Computed values

Calculations on dissolved Fe in TiSi$_2$ (Cmcm) (rich limits from the elemental reference phases or the onset of spontaneous vacancy formation, neglecting secondary compound phases) with RPBE on r²SCAN geometries (remark: the same calculation in r2SCAN missed its lab check; this route is in doubt) yield an equilibrium activation energy of diffusion by Ti vacancies, from its most stable site (Ti-rich) of 8.38 eV and an equilibrium activation energy of diffusion by Ti vacancies, from its most stable site (Si-rich) of 5.39 eV.